When a boron substitutional on gallium in zinc-blende GaAs (charge-neutral) is calculated with DFT (r2SCAN), the d_B–As (4 nearest As) is 2.17 Å and the B–As stretching force constant for the 4 nearest As neighbors is 4.3 eV/Å².